Computed values

Formula & Space group & System & Theory & Remark & Fermi-level DOS per atom [states/(eV atom)] \\
\hline
WC & P-6m2, No. 187 & freestanding NW (wire axis ∥ [2-1-10], D = 1.54 nm), 52 atoms per repeat, as W26C26 & DFT (r2SCAN) & magnetic here, unlike the bulk, perhaps spuriously; functionals differ widely on its moments; its moments gain little, and may vanish with more k-points & 0.271 \\